Calculated properties

ScHfRhZn [P4mm], Li-for-Zn substitution (Li_Zn), site fraction 1/8 by PBEsol => substitution energy 0.92 eV
WTiC2 [Pmm2], Ta-for-Ti substitution (Ta_Ti), site fraction 1/8 by PET-MAD-S 1.6 (machine-learned potential) => substitution energy 0.18 eV